Simulation summary

rev-vdW-DF2 run on Mg in place of one Si atom 2.1 Å below the Sc-terminated ScSi(010) surface, axes c < a < b (remark: this method missed its lab check on pure metals) finished: ΔE_sub (Mg from Mg(s), Si to Si(s)) = 2.23 eV, impurity segregation energy, E(this site) − E(same site type 5.4 Å deep) = -0.20 eV
r2SCAN ΔSCF run on a-InGaZnO4 (low density, 4.75 g/cc), nearest metal to an H on metal at an O vacancy holding one H (charge +1) (remark: not checked against measurements; a learned potential made the glass; without the cell's charged background, about 0.2 eV higher per unit of positive charge; some sites include a lasting rearrangement of the glass) finished: Ga 2p binding energy minus its mean value in the defect-free film (averaged over 13 Ga sites) = 0.33 eV, lowest Ga 2p binding energy shift among 13 Ga sites with respect to the Ga average in the defect-free film = -0.10 eV, Ga 2p BE shift vs. the defect-free film's Ga mean (highest of 13 sites occupied by Ga) = 0.93 eV
r2SCAN on HSE06 geometries run on wurtzite AlN, Ru_Al center, charge +2, spin 1/2, about Cs symmetry, nucleus: N with 1 Ru at 1.89 Å and 3 Al at 1.95 to 1.97 Å, 1.89 Å from the atom with the most spin, mean of 2 alike (remark: in a test radical the isotropic part was over 25% off the all-electron value) finished: isotropic part of the nitrogen-14 hyperfine tensor = 1.69 MHz, axial part b of the ¹⁴N hyperfine interaction (A∥ = a_iso + 2b) = 3.34 MHz
optB88-vdW//rev-vdW-DF2 run on CH3CH2O adsorbed on Rh(111) precovered with 1.9 (Cp) per nm², 1.57 nm² cell (remark: the same calculation in rev-vdW-DF2 missed its lab check on clean surfaces; the clean surface's cell may differ in width) finished: shift in adsorption energy vs. the clean surface (positive if weaker) = 0.13 eV
r2SCAN on HSE06 geometries run on monoclinic HfO2 (P21/c), Ti on Hf's site next to interstitial Li, charge -1, spin 1, about C1 symmetry, nucleus: Ti with 7 O at 2.09 to 2.38 Å and 1 Li at 2.31 Å, part of the defect and with the most spin (remark: transition-metal guests' couplings missed their lab check; much of the isotropic part may be the PAW potential's error; the orbital term is left out, and may be large; in a test radical the isotropic part was over 25% off the all-electron value) finished: ⁴⁷Ti Fermi contact term a_iso = 19.4 MHz
HSE06 run on Al2O3 on As-terminated In0.5Ga0.5As(001), added S atom (bonded to 1 As at 2.39 Å, 1 Ga at 2.52 Å and 1 In at 2.54 Å; 1.3 Å into the In0.5Ga0.5As from the interface) at an As dangling bond (backed by one As, one Ga and one In) with S in place of the As (charge 0; 1.3 Å into the In0.5Ga0.5As from the interface) in a stack (remark: one small model of the interface; the alloy is an ordered stand-in) finished: S IAO charge (ground state) = -0.27 e
rev-vdW-DF2//r2SCAN+rVV10 run on iodine-passivated Si(100)-2×1 surface with one iodine atom on each dimer atom, etch step (*Si)2(*SiI)SiI + H2O(g) + H2O(g) → (*Si)2(*SiI)Si(OH) + HI(g) + H2O(g) (H2O replacing I, with a second H2O as the proton's relay), in-plane cell area of 1.18 nm² (remark: r2SCAN+rVV10 missed its lab check on barriers; a higher saddle may lie on the way; includes the strain of a crowded layer) finished: forward barrier from the adsorbed state = 1.01 eV, ΔE‡ measured from the separated reactants = 0.45 eV
r2SCAN run on alpha-Al2O3, C_Al–C_Al center, charge +4, Ci symmetry, local vibrational mode: the 6th highest of 6, mostly of atoms other than the defect's C and C (remark: its lab check passed, but had no case like this) finished: vibrational frequency in the harmonic approximation = 1033 cm-1, harmonic frequency with both ¹²C atoms of the defect replaced by ¹³C = 1032 cm-1
r2SCAN run on a-InGaZnO (In:Ga:Zn = 3:2:1), O atom (bonded to 3 In and 1 Zn; 3.13 Å from the defect) at interstitial H (charge +1; as a hydroxyl; nearest metals Ga at 2.3 Å, Zn at 2.5 Å, Ga at 2.7 Å, In at 2.7 Å and Ga at 3.0 Å) (remark: such values missed their lab check; a learned potential made the glass) finished: ¹⁷O QCC (C_Q) = 2.27 MHz, asymmetry parameter η of the electric field gradient tensor = 0.68
rev-vdW-DF2 on r2SCAN+rVV10 geometries run on amorphous-phase Zr2Al2O7, reaction Zr-O + HCl → Zr-Cl + H-O of one molecule with one Zr-O bond, site: one bond selected for low TS energy, length: 2.06 Å, attacked Zr neighbours: 7 O, leaving O neighbours: 1 Al + 2 Zr, angles to the bond at O: 101°, 137° (remark: the same calculation in r2SCAN+rVV10 missed its lab check on reaction energies; a learned potential made the glass; other bonds change too; the search is unsure in glasses with a metal; the molecule falls apart with no barrier; the attacked bond doesn't fully break) finished: product-state energy with the free molecule plus empty glass as the zero of energy (negative = more stable) = 0.13 eV
r2SCAN with semicore states run on a-InGaZnO (In:Ga:Zn = 1:2:1), O atom (bonded to 1 In and 2 Ga at 1.82 to 2.20 Å), defect-free, melt-quenched sample 6 (remark: such values missed their lab check; a learned potential made the glass) finished: ¹⁷O QCC (C_Q) = 4.09 MHz
r2SCAN run on amorphous In-Zn-O with In:Zn = 1:1, O atom (bonded to 3 In; to 3 In and 1 Zn without the defect; 2.60 Å from the defect) at an O vacancy holding one H (charge -1; as H on metal; the missing O was bonded to 1 In and 2 Zn; nearest metals Zn at 1.8 Å, In at 2.4 Å, Zn at 2.4 Å, In at 3.4 Å and Zn at 3.7 Å) (remark: such values missed their lab check; a learned potential made the glass; it may ionize in a larger cell; metals trap two of the electrons, and in HSE06 such forms are almost never as stable as charge +1) finished: ¹⁷O QCC (C_Q) = 5.66 MHz, asymmetry parameter η of the electric field gradient tensor = 0.46